Simulation summary

Cu6NbWTe8 in P-4m2, neutral Te-on-Cu antisite (site 2 of 3), 32-atom cell; DFT (r2SCAN); mean outward shift of the defect site's first shell of neighbours: 0.542 Å; largest shift of a host atom: 0.544 Å
Sb4TeSe3Br4 in P3m1; r²SCAN+D3(BJ); elastic constant C33: 25.07 GPa; elastic constant C44: 9.23 GPa; energy of mixing from SbTeBr and SbSeBr in the P3m1 structure: 1.853 meV/atom; Poisson's ratio (Hill average): 0.273
cubic MoTaW$_{2}$ in Fm$\bar{3}$m; DFT (PBEsol) (remark: without LO-TO splitting); highest zone-center phonon frequency: 225 cm⁻¹
Nb2Cu, (001) film, about 9 Å thick, with Zr for the outermost Nb; DFT (r2SCAN); calculated band gap: 0.00 eV
orthorhombic GeLa(100) surface in Cmcm, film thickness 4.5 Å; hybrid DFT (HSE06) (remark: doubtful: it includes the strain energy of another functional's geometry); surface energy: 1.21 J/m²
tetragonal Rh$_{6}$VZr in P4/mmm, Mo incorporated on the vanadium sublattice (Mo$_{V}$), substitution level 1/4; PET-OMat-S (machine-learned potential); substitution energy: 0.47 eV
tetragonal AlCu$_{2}$Ni(100) surface in I$\bar{4}$m2, film thickness 9.1 Å; MS-PBEl; density of states within about 0.2 eV of the Fermi level: 0.457 states/eV per atom
hexagonal AsGa$_{2}$Ti$_{6}$(10$\bar{1}$0) surface in P$\bar{6}$2m, film thickness 6.0 Å; DFT (PBEsol); work function: 4.11 eV
Sc2FePd in P4/mmm; DFT (PBEsol); density of states within about 0.4 eV of the Fermi level: 0.511 states/eV per atom
orthorhombic Ge$_{4}$NiPt$_{4}$Ru in Amm2; HISS; density of states within about 0.4 eV of the Fermi level: 0.339 states/eV per atom
monoclinic AsSc$_{3}$Se in P2$_{1}$/m; DFT (r2SCAN); formation energy: -1.36 eV per atom
monoclinic Mg$_{2}$O$_{4}$Zr(010) surface in C2/m, film thickness 5.0 Å; DFT (PBEsol); calculated band gap: 0.66 eV
tetragonal BrC$_{2}$CsN$_{2}$Ni in I4/mmm; DFT (r2SCAN); largest spin moment on one atom: 1.626 μB
monoclinic AsClSe in C2/m, freestanding sheet, 1 monolayer; HSE06+D3; electron affinity: 4.65 eV
YScN2 in R-3m, (10-10) surface, 3.8 Å film; DFT (PBEsol); surface energy: 1.96 J/m²
orthorhombic Ge$_{2}$Si$_{2}$TaTi$_{3}$ in Pmm2, neutral Si-site vacancy (V$_{Si}$) (site 2 of 2), calculated in a cell of 32 atoms; DFT (r2SCAN); density of states within about 0.4 eV of the Fermi level: 0.599 states/eV per atom
RbSr2BiO5 in Immm, N substituting for O (6-fold site), 1 in 20; hybrid DFT (HSE06); calculated widest gap near the Fermi level: 2.553 eV; calculated gap between filled and empty levels: 2.553 eV; net spin moment of the cell: 1 μB; largest spin moment on one atom: 0.757 μB
tetragonal Ge$_{2}$W in I4/mmm, vanadium incorporated on the W sublattice, substitution level 1/9; hybrid DFT (HSE06); density of states within about 0.4 eV of the Fermi level: 0.199 states/eV per atom
monoclinic As$_{6}$Ca$_{3}$HfSc$_{2}$ in C2/m; r²SCAN+rVV10; density of states within about 0.4 eV of the Fermi level: 0.397 states/eV per atom
Cd$_{2}$Se$_{3}$Zn, slab model of the (110) surface, film thickness ca. 8 Å, Miller–Bravais indices {21-30} in the hexagonal parent, S substitution at the outermost Se positions; hybrid DFT (HSE06); calculated smallest direct gap: 2.730 eV
monoclinic S$_{2}$Sb$_{4}$SeTe$_{3}$ in Cm, freestanding sheet, 1 monolayer; sX-LDA; calculated band gap: 1.04 eV
orthorhombic B$_{4}$Co$_{2}$Ta(001) surface in Immm, film thickness 12.4 Å; DFT-LDA; density of states within about 0.2 eV of the Fermi level: 0.483 states/eV per atom
Mo2Se3Te in R3m, neutral Mo-on-Te antisite, 24-atom cell, from the pure elements; SOGGA11 (remark: doubtful: it includes the strain energy of another functional's geometry); formation energy: 3.64 eV
trigonal Al$_{2}$Mg$_{3}$Pd$_{4}$ in P$\bar{3}$m1, Ni incorporated on the Pd sublattice (Ni$_{Pd}$) (8-fold site), substitution level 1/16; PET-OMat-S (machine-learned potential); substitution energy: 0.87 eV